gaseous ZnEt(NMe2), name: (dimethylamido)(ethyl)zinc by binary-encounter-Bethe (BEB) theory on Hartree-Fock orbitals with an ωB97M-V threshold (remark: this method missed its lab check) => peak electron-impact TICS 16.6 Å²
Pt_Si–H complex near the interface of HfO<sub>2</sub>/SiO<sub>2</sub> on Si<sub>0.75</sub>Ge<sub>0.25</sub>(001) strained to Si, 3.1 Å into the Si0.75Ge0.25 from interface 1, the upper (001) face of Si0.75Ge0.25 against SiO2 by HSE06 (remark: one site in one model) => net spin magnetic moment in charge state 0 1 Bohr magnetons, largest Hirshfeld atomic magnetic moment, on Pt, in charge state 0 0.25 Bohr magnetons
gas-phase reaction NiCl2(NH3) → NiCl2 + NH3 by a collision-limit estimate on ωB97M(2)//PBE0-D3(BJ) (remark: not checked against measurements) => upper-bound log10 k(p→∞) at 200 °C, with k in s⁻¹ 2.8, upper-bound log10 k(p→∞) at 300 °C, with k in s⁻¹ 5.1, upper-bound log10 k(p→∞) at 400 °C, with k in s⁻¹ 6.7
hydroxylated m-HfO<sub>2</sub>(-111) (2.3 terminal OH and 2.3 μ-OH per nm²), band of the Hf-O stretch of OH bonded to Hf and In (mixed with the symmetric In-C stretch of CH3 bonded to In; In-O stretch of OH bonded to Hf and In; one mode per cell) at the reacting site after the step O-H* + InMe3 → O-InMe2* + CH4, 1.3 nm² cell by r2SCAN+rVV10 (remark: noisy force constants; the product may have lower forms; less sure, as it couples to atoms that were held) => weight of the assigned motion in the band 56 %